Q: What does PBEsol give for Ba3CaBiTe2Br (space group Immm, no. 71)?
A: The enthalpy of formation is -1.59 eV/atom.

Task: estimate the HSE06 result for PdInSb (space group P3m1, no. 156) (remark: doubtful: it includes the strain energy of another functional's geometry).
Answer: enthalpy of formation -0.33 eV/atom

Q: What does PBEsol give for ordered SnS0.25Se0.75 (space group Pmmm, no. 47)?
A: The enthalpy of formation is -0.45 eV/atom.

Q: What does r²SCAN+rVV10 give for Hg3In3As2PSe3 (space group Cm, no. 8) (remark: doubtful: it includes the strain energy of another functional's geometry)?
A: The enthalpy of formation is -0.31 eV/atom.

Task: estimate the r²SCAN+SOC result for ZrVC (space group I-42d, no. 122).
Answer: enthalpy of formation -0.49 eV/atom

Task: estimate the r2SCAN result for In2ScAlAs4 (space group R3m, no. 160).
Answer: enthalpy of formation -0.60 eV/atom

Q: What does HSE06 give for Y2Ir3Cu (space group R-3m, no. 166) (remark: doubtful: it includes the strain energy of another functional's geometry)?
A: The enthalpy of formation is -0.71 eV/atom.

Task: estimate the MACE-MPA-0 (machine-learned potential) result for BaCa2Y (space group P4/mmm, no. 123) (remark: doubtful: it relaxed to a cell whose proportions differ from the given one's by over 8%).
Answer: enthalpy of formation 0.10 eV/atom